unsupported (001) nanosheet comprising 2 cationic layers of m-ZrO2 (P21/c), with 2 adsorbed H2O per face in a 27 Å² surface unit cell | r2SCAN on r2SCAN+rVV10 geometries (remark: not checked against measurements; sensitive to the arrangement of H) | unsigned vacuum potential jump ΔV_vac between opposite faces: 0.00 eV
unsupported (-111) nanosheet comprising 5 cationic layers of m-HfO2 (P21/c), with 1 adsorbed H2O per face in a 44 Å² surface unit cell | r2SCAN+rVV10 (remark: not checked against measurements; sensitive to the arrangement of H) | unsigned vacuum potential jump ΔV_vac between opposite faces: 0.00 eV | IP − IP_bare (each from the bulk valence band edge and averaged over both faces): -0.83 eV